Calculated properties

Dy$_2$W$_3$O$_{12}$ (R$\bar{3}$c); DFT-r2SCAN; E$_f$ -2.9 eV atom⁻¹ [measured: Dy2W3O12 (C2/c): formation enthalpy = -2.826 eV/atom (298 K)]
α-Al$_2$S$_3$; r2SCAN+rVV10; E$_f$ -1.2 eV atom⁻¹ [measured: formation enthalpy = -724 kJ/mol (single crystal, 298 K)]
ordered Ga$_{0.5}$Al$_{1.5}$O$_3$ (Cm); DFT-HSE06; E$_f$ -2.8 eV atom⁻¹
LaAc$_3$O$_6$ (P$\bar{3}$m1); DFT-HSE06; E$_f$ -3.4 eV atom⁻¹
RbPtBi (I4/mmm); r2SCAN+rVV10; E$_f$ -0.1 eV atom⁻¹
Nb$_3$I$_7$ (Cmce); r2SCAN+rVV10; E$_f$ -0.6 eV atom⁻¹
CaLa$_2$Co$_2$ThO$_8$ (P4/mmm); DFT-HSE06; E$_f$ -2.9 eV atom⁻¹
Ca2LaGa2ZrSi2BO14 (C2); DFT-HSE06; E$_f$ -2.9 eV atom⁻¹
ordered In$_{0.75}$Al$_{0.25}$As (P$\bar{4}$3m); r2SCAN+rVV10; E$_f$ -0.4 eV atom⁻¹
Zn$_{10}$Ti$_{19}$O$_{48}$ (P1); r2SCANh; E$_f$ -2.9 eV atom⁻¹
orthorhombic Ag$_2$SO$_4$ (Fddd); r2SCAN+rVV10; E$_f$ -1.0 eV atom⁻¹ [measured: formation enthalpy = -170.5 kcal/mol (II, 298 K)]
NiRe2O8 (P213); r2SCAN+U; E$_f$ -1.8 eV atom⁻¹
GdY$_2$Sc$_2$ZrO$_8$(O$_2$)$_2$ (Cm); DFT-r2SCAN; E$_f$ -3.2 eV atom⁻¹
YAl$_3$V$_4$O$_{16}$ (R$\bar{3}$), treated as non-magnetic; r2SCAN+rVV10; E$_f$ -2.8 eV atom⁻¹
Na$_2$PaI$_6$ (Pnnm); r2SCAN+rVV10; E$_f$ -1.3 eV atom⁻¹
Zn15Ti16OsO48 (R3); r2SCANh; E$_f$ -2.6 eV atom⁻¹
La6VO12 (R-3); DFT-r2SCAN; E$_f$ -3.3 eV atom⁻¹
Ni$_3$SnGe$_2$ (P6/mmm); DFT (LDA); E$_f$ -0.3 eV atom⁻¹
ordered In$_{0.25}$Al$_{0.75}$As (Pmn2$_1$); DFT-r2SCAN; E$_f$ -0.6 eV atom⁻¹
sanmartinite (ZnWO$_4$); DFT-r2SCAN; E$_f$ -2.1 eV atom⁻¹ [measured: formation enthalpy = -294.6 kcal/mol, or -2.129 eV/atom (sanmartinite, 298 K)]
NaGaTe₂ (No. 122); r2SCAN+rVV10; E$_f$ -0.7 eV atom⁻¹
NbIr$_4$Zn$_3$ (C2/m); DFT-PBEsol; E$_f$ -0.3 eV atom⁻¹
Na2SO3 (P-3); DFT-r2SCAN; E$_f$ -1.8 eV atom⁻¹ [measured: formation enthalpy = -1100.8 kJ/mol (298 K)]
CdZn2BeTe4 (P-42m); r2SCAN+rVV10; E$_f$ -0.5 eV atom⁻¹